At the HISS+SOC level, CsZnAs in P-6m2 shows a theoretical smallest direct gap of 1.271 eV.
According to HSE06, the Be2SrPAs (1 0 0) surface in I4mm, No. 107 (7.4 Å thick) (remark: doubtful: the cells may differ in a second way, such as a distortion that only some of them made, so their differences needn't come from the stated change) has a theoretical smallest direct gap of 1.478 eV.
At the HSE06 level, the Al5P2AsSb2 (11-20) surface in R3m, No. 160 (4.1 Å thick) shows a theoretical smallest direct gap of 2.484 eV.
At the mBEEF level, HfSn2Se6 in R-3 shows a theoretical smallest direct gap of 0.911 eV.